TlFeO(CO3) [P2_1/c] by r²SCAN+U => largest site-resolved magnetic moment 3.74 μB, spontaneous magnetization 0.00 T, energy of the lowest non-ferromagnetic order relative to the ferromagnetic state -234 meV per magnetic atom